With DFT (r2SCAN), we obtain for TlZnEr (P6_3/mmc) an elastic stiffness constant C11 of 149 GPa, an elastic stiffness constant C12 of 56.0 GPa, an elastic stiffness constant C13 of 44.8 GPa, an elastic stiffness constant C33 of 94.3 GPa and an elastic stiffness constant C44 of 53.4 GPa.

With r2SCAN shifted to the HSE06 gap, we obtain for Cd2PO5H (P-1) a RI at 589 nm (26° from the c axis) of 1.68, a refractive index for 589 nm light polarised at an angle of 19° to the a-axis of 1.71 and a real part of the refractive index at 589 nm with the electric field 27° off the b axis of 1.72.